Computed values

Ir(C2H4)2(acac)(ads) on Ir(211), acac: acetylacetonate by optB88-vdW//rev-vdW-DF2 (remark: the same calculation in rev-vdW-DF2 missed its lab check) -> adsorption energy (negative if bound) -3.10 eV, formation energy (against Ir(s), CH4(g), H2O(g) and H2(g)) 7.15 eV
the aqueous cleavage of the Si-O bond of Si(OH)3-OH by water (helped by H3PO4), 3 further explicit waters, etchant at 1 mol/L, associative path by r2SCAN-D4/SMD//B3LYP-D4 (remark: this method missed its lab check) -> Gibbs energy of the reactant complex relative to the separated reactants (25 °C) 13.8 kJ/mol, Gibbs energy of the first intermediate relative to the separated reactants (adduct, 25 °C) 68.1 kJ/mol, Gibbs energy of the second intermediate relative to the separated reactants (adduct, 25 °C) 61.4 kJ/mol, Gibbs energy of the product complex relative to the separated reactants (25 °C) 10.6 kJ/mol